Simulation summary

Compound	Symmetry	System	Theory	Result
Ti5P3	P63/mcm	neutral H interstitial, 32-atom cell, P-rich	PET-OMat-S (machine-learned potential)	formation enthalpy -0.56 eV
YSc4	I4/mmm	(110) surface, 4.7 Å film	HSE06 hybrid DFT	E$_{vac}$ − E$_F$ 2.60 eV